CuSi₂P₃ (space group Imm2)
functional: PBEsol
lowest optical phonon at the zone centre (negative if imaginary): 85.54 cm⁻¹
mean lattice thermal conductivity at 300 K: 26.44 W/(m K)
mean lattice thermal conductivity at 300 K with a single isotope of each element: 26.84 W/(m K)

YLuO₂H₂ (space group P4̄m2)
functional: r2SCAN
lowest optical phonon at the zone centre (negative if imaginary): 90.32 cm⁻¹
mean electronic relative permittivity: 4.491
long-wavelength refractive index (mean over directions): 2.119
birefringence (extraordinary less ordinary index): 0.002

InGa3Al2N6 (space group P3m1)
functional: r2SCAN
lowest optical phonon at the zone centre (negative if imaginary): 68.18 cm⁻¹
mean lattice thermal conductivity at 300 K: 82.50 W/(m K)
lattice thermal conductivity across the c axis at 300 K: 105.6 W/(m K)
mean lattice thermal conductivity at 300 K with a single isotope of each element: 86.58 W/(m K)

Cu4Fe2SiGeS8 (space group Pm)
functional: PBEsol
lowest optical phonon at the zone centre (negative if imaginary): 62.46 cm⁻¹

Ti2W (space group I4/mmm), +3% biaxial strain in the (001) plane
functional: EAM (force field)
lowest optical phonon at the zone centre (negative if imaginary): 183.3 cm⁻¹

Ga₂AlP₂As (space group P3̄m1), at the lattice parameters of In₂AlP₂As
functional: r2SCAN
lowest optical phonon at the zone centre (negative if imaginary): -91.46 cm⁻¹

Ga₂Al₂PSb₃ (space group Cm)
functional: r2SCAN
lowest optical phonon at the zone centre (negative if imaginary): 52.32 cm⁻¹

BaGeAs2O8 (space group C2/m)
functional: r2SCAN
lowest optical phonon at the zone centre (negative if imaginary): 66.06 cm⁻¹
mean electronic relative permittivity: 3.114
long-wavelength refractive index (mean over directions): 1.764

VS₂ (vanadium(IV) sulfide) (space group P6₃/mmc), at the lattice parameters of NbS₂
functional: HSE06+D3(BJ)
lowest optical phonon at the zone centre (negative if imaginary): 30.82 cm⁻¹

Sr₂CuO₃ (distrontium copper trioxide) (space group Immm), uniaxial strain ∥ [001]: +1%
functional: r2SCAN
lowest optical phonon at the zone centre (negative if imaginary): 118.2 cm⁻¹

CuScAl₄O₈ (space group R3m)
functional: HSEsol
lowest optical phonon at the zone centre (negative if imaginary): 108.0 cm⁻¹

Mo₂PtS₆ (space group C2/m)
functional: rVV10
lowest optical phonon at the zone centre (negative if imaginary): 88.04 cm⁻¹

InGa3As4 (space group P-43m)
functional: GFN1-xTB (tight binding)
lowest optical phonon at the zone centre (negative if imaginary): 41.58 cm⁻¹

MoCuAl₂ (space group P4/mmm)
functional: r2SCAN
lowest optical phonon at the zone centre (negative if imaginary): 169.0 cm⁻¹

pyrochlore Sc2Si2O7 (space group Fd-3m), at 8 GPa
functional: AM05
lowest optical phonon at the zone centre (negative if imaginary): 55.10 cm⁻¹

Na₂CoSnI₆ (space group R3)
functional: PBEsol
lowest optical phonon at the zone centre (negative if imaginary): 38.36 cm⁻¹

MgHgTh₂N₄ (space group Pmm2)
functional: MACE-MPA-0 (machine-learned potential)
lowest optical phonon at the zone centre (negative if imaginary): -39.61 cm⁻¹

TiTaCo₂Si₂ (space group Amm2), -1.2% (010) biaxial strain
functional: r2SCAN
lowest optical phonon at the zone centre (negative if imaginary): 97.74 cm⁻¹

SrAl₂O₄ (strontium monoaluminate) (space group Pnma)
functional: PBEsol
lowest optical phonon at the zone centre (negative if imaginary): 103.1 cm⁻¹

CsScS₂ (space group P6₃/mmc)
functional: r2SCAN
lowest optical phonon at the zone centre (negative if imaginary): 48.87 cm⁻¹
mean electronic relative permittivity: 5.318
long-wavelength refractive index (mean over directions): 2.306
birefringence (extraordinary less ordinary index): -0.198

In4Al3NP6 (space group R3m), on the lattice of Ga4Al3NP6
functional: r2SCAN
lowest optical phonon at the zone centre (negative if imaginary): 10.73 cm⁻¹

Au3Cu (space group Pm-3m), +3.6% shear strain between [110] and [001]
functional: EAM (force field)
lowest optical phonon at the zone centre (negative if imaginary): 80.71 cm⁻¹

NbPt3 (space group Pm-3m), on the lattice of NbRh3
functional: PBEsol
lowest optical phonon at the zone centre (negative if imaginary): 134.7 cm⁻¹

Ti₄Ru (space group I4/m)
functional: MACE-MPA-0 (machine-learned potential)
lowest optical phonon at the zone centre (negative if imaginary): 103.0 cm⁻¹

Zn₂Hg₂SeTe₃ (space group P3m1)
functional: Stillinger-Weber (force field)
lowest optical phonon at the zone centre (negative if imaginary): 31.49 cm⁻¹

Fe₄Ni₅ (space group I4/mmm)
functional: EAM (force field)
lowest optical phonon at the zone centre (negative if imaginary): 151.9 cm⁻¹

BaCuGa (space group P6̄m2), at the lattice parameters of BaPdGa
functional: PBEsol
lowest optical phonon at the zone centre (negative if imaginary): 88.74 cm⁻¹
resistivity from phonons at 300 K (in the basal plane): 55.02 μΩ cm
resistivity from phonons at 300 K (along c): 72.44 μΩ cm
electron-phonon coupling constant λ: 0.879
electrons' mean free path at 300 K: 3.147 nm

MgAg₄Zn₂Ga (space group P4/mmm)
functional: MACE-MPA-0 (machine-learned potential)
remark: doubtful: it relaxed to a cell whose proportions differ from the given one's by over 8%
lowest optical phonon at the zone centre (negative if imaginary): 30.47 cm⁻¹

Ti₆HfNb₂In₃ (space group Cmmm), +2.4% (001) biaxial strain
functional: PBEsol
lowest optical phonon at the zone centre (negative if imaginary): 39.15 cm⁻¹

SrCaCd₂Sn₂ (space group P3m1)
functional: r2SCAN
lowest optical phonon at the zone centre (negative if imaginary): 70.51 cm⁻¹

CaScTiPt₂ (space group I4̄m2)
functional: HSE06
lowest optical phonon at the zone centre (negative if imaginary): 98.25 cm⁻¹

LuAlSn (space group P-6m2)
functional: PET-OMat-S (machine-learned potential)
lowest optical phonon at the zone centre (negative if imaginary): 57.01 cm⁻¹